Simulation summary

## Li₂BaSnTe₄ (space group I4̄2m)
DFT-LDA results
magnetic moment: 0.00 μB/atom

## Ra3CdO4 (space group R-3c)
r2SCAN meta-GGA results
magnetic moment: 0.00 μB/atom

## beta-Ga₂O₃ (space group C2/m)
HSE06 hybrid DFT results
magnetic moment: 0.00 μB/atom

## hexagonal antiperovskite Ba₃BiN
rev-vdW-DF2 results
magnetic moment: 0.00 μB/atom

## YRh2Zn3 (space group P6/mmm)
r2SCAN meta-GGA results
magnetic moment: 0.00 μB/atom

## Zr₃SnO₈ (space group P4̄3m)
DFT (PBEsol) results
magnetic moment: 0.00 μB/atom

## CuAlTe₂ (space group I4̄2d)
r2SCAN+rVV10 results
magnetic moment: 0.00 μB/atom

## Al4TiO8 (space group C2/m)
r2SCAN meta-GGA results
magnetic moment: 0.00 μB/atom